{"formula": "Mg₂HgTe₃", "sg": "No. 119", "xc": "r²SCAN", "enthalpy of formation [eV/atom]": -0.76}